Calculated properties

| Formula | System | Method | Interatomic distance in the F–Si bond to the surface before momentum transfer [Å] | Bader charge on the kicked F atom before the kick [e] |
|---|---|---|---|---|
| Si(111) with one Si-Cl bond per outermost atom, of which 2.6 per nm² are converted to Si-F | recoil ejection of F from the surface, F atom 0.45 Å below the topmost atom, with 1 F-Si bond to the surface, recoil along the outward surface normal, 1.15 nm² cell, 0 K | r2SCAN meta-GGA | 1.61 | -0.85 |